Computed values

crystal; space group; functional; bulk modulus [GPa]
Mo2CSi; Pmn21, orthorhombic; PBEsol; 235